At the GGA-PBE level, the (100) surface of CsCNS [Pnma] (12.3 Å slab) shows a theoretical E<sub>g</sub>^dir of 4.107 eV.
According to HSE06@PBE, a sheet of Mg4I3Br5 has a theoretical bandgap energy of 5.01 eV.
According to DFT-LDA, Ge<sub>18</sub>SnSi [Cm] has an average nearest-neighbor distance around Si (CN = 4) of 2.398 Å and an average nearest-neighbor distance around Sn (CN = 4) of 2.561 Å.
At the GGA-PBEsol level, the (010) surface of WRuO<sub>4</sub> [Cmmm] (3.4 Å slab) shows an average nearest-neighbor distance of 1.937 Å, a slab thickness between the outermost nuclei of 2.601 Å and a closest atom–atom distance of 1.905 Å.